Calculated properties

Within HSE06, stannite CdCu2SiTe4 (uniaxially strained by -3% along [100], zero transverse strain) is found to have a computed bandgap of 1.34 eV. GeIn4STe6 (P-3m1) (on the lattice of GeAs4STe6) was studied in LDA, where its computed bandgap equals 0.00 eV. Within WC, Bi2Mg2Zn (P3m1, trigonal) is found to have a computed bandgap of 0.00 eV. Within HSE06+D3(BJ), SbSc3Se2Te4 (R3m, rhombohedral) is found to have a computed bandgap of 0.37 eV. Ge3N8Si3 (R-3m, rhombohedral) was studied in r2SCAN, where its computed bandgap equals 3.21 eV. AlCu (Cmme, orthorhombic) was studied in PBEsol, where its computed bandgap equals 0.00 eV. In the lab, AlCu (C2/m) shows a band gap of 0 eV (metallic, no gap). CoP4PtW2 (P-3m1, trigonal) (same cell size and shape as CoNiW2P4) was studied in HISS+SOC, where its computed bandgap equals 0.00 eV. Within HLE17, AgCdCuGeS4 (I-4, tetragonal) is found to have a computed bandgap of 1.16 eV.